Simulation summary

AgPt (P4/mmm) | DFT (PBE) (remark: doubtful: the cell and its end members may not have kept one structure) | mixing energy relative to Pt and Ag in the Fm-3m structure 51.85 meV/atom